Computed values

surface reaction SiH3N(CH3)2* → SiH2N(CH3)2* + H* on the (110) face of CsCl-type RuSi with mixed Ru–Si termination and 2.1 preadsorbed C(CH2)3 per nm², 0.97 nm² cell, tmm: trimethylenemethane by rev-vdW-DF2 (remark: this method missed its lab check on clean surfaces' barriers) → saddle-point energy with respect to the gaseous reactant -1.51 eV, ΔE_a,app (covered − clean), with gas-phase reference states 0.47 eV
the reaction H2O* → OH* + H* on Ru(0001) precovered with 2.9 CH2CHCH2 per nm², 1.02 nm² cell by optB88-vdW//rev-vdW-DF2 (remark: the same calculation in rev-vdW-DF2 missed its lab check on clean surfaces' barriers; any barrier to entering the layer is left out) → saddle-point energy with respect to the gaseous reactant 0.20 eV